PBEsol predicts that orthorhombic TaNbN2 [Pmm2] has a ΔH_f of -1.35 eV/atom.
PBE predicts that rhombohedral AgInS2 [R-3m] has a ΔH_f of -0.39 eV/atom.
r2SCAN+rVV10 predicts that B11 TiAu [P4/nmm] has a theoretical band gap of 0.00 eV.
PET-MAD-S 1.6 (machine-learned potential) gives trigonal ScGa5N6 [P3m1] a softest optical mode frequency at q = 0 (negative if unstable) of 60.26 1/cm.
GFN1-xTB (tight binding) predicts that a sheet of NbSSe (uniaxial strain of +3% in the sheet plane, transverse to the shortest primitive vector) has a density of states within about 0.2 eV of the Fermi energy of 1.527 states/eV per atom, an energy difference ΔE with respect to the unstrained lattice of 3.297 meV/atom and a 2D uniaxial stress σ (positive in tension) of 1.094 N/m.
PET-OMAD-S+D3(BJ) (machine-learned potential) gives trigonal InGaN2 [P3m1] ([0001] axis strained by +2.4%, remaining dimensions unchanged) an energy difference ΔE with respect to the unstrained lattice of 7.305 meV/atom and a stress along the uniaxial loading direction (positive for tension) of 7.258 GPa.
AM05 predicts that hexagonal NaSnP [P6_3mc] ((10-10) in-plane biaxial strain of +2%) has a m_h* (harmonic average over directions) of 0.475 m₀, an energy difference ΔE with respect to the unstrained lattice of 3.601 meV/atom and a ⟨σ_∥⟩ (tension positive) of 1.254 GPa.
Tersoff (force field) gives 2H-GaAs ((0001) in-plane biaxial strain of +3%) a softest optical mode frequency at q = 0 (negative if unstable) of 102.4 1/cm.
HSE06@PBE predicts that monoclinic SnSiO4 [P2_1] (shear strain of +5.4% between the [100] and [010] directions) has a theoretical minimum direct band gap of 4.363 eV.
revPBE predicts that Rb4VS4 [P-43m] (+2% biaxial strain in the (110) plane) has a theoretical band gap of 0.00 eV.
LDA predicts that orthorhombic Ga5P2Bi3 [Imm2] ((100) in-plane biaxial strain of -1.5%) (remark: doubtful: the k-mesh, or the interpolation on it, may be too coarse) has a density of states within about 0.2 eV of the Fermi energy of 0.074 states/eV per atom.
PBE predicts that ScZr3Si4 [Imm2] (+2% biaxial strain in the (001) plane) has a density of states within about 0.2 eV of the Fermi energy of 0.493 states/eV per atom, an energy difference ΔE with respect to the unstrained lattice of 11.86 meV/atom and a ⟨σ_∥⟩ (tension positive) of 5.306 GPa.
SCAN predicts that MnFe [P-6m2] has a volume per atom of 10.1 Å^3/atom.
PBE predicts that AgCdInSb2 [Cmc21] (-1% biaxial strain in the (001) plane) has a lattice constant a of 4.261 Å, a lattice parameter b of 17.08 Å, a unit-cell parameter c of 7.167 Å, a density of 7.368 g/cc, a ⟨d_NN⟩ of 2.924 Å and a shortest In–neighbor distance in the first coordination shell of 2.979 Å.
PBE predicts that monoclinic InAl7N8 [Pm] has a static dielectric constant of 9.3.
MACE-MPA-0 (machine-learned potential) predicts that tetragonal VS2 [P4_2/mnm] has a ΔH_f of -0.73 eV/atom.